Computed values

According to r²SCAN, migration of Ar atoms through the bulk ruthenium lattice (remark: this method missed its lab check) has a migration barrier of the pair of substitutional Ar and a vacancy on Ru sites of 3.10 eV.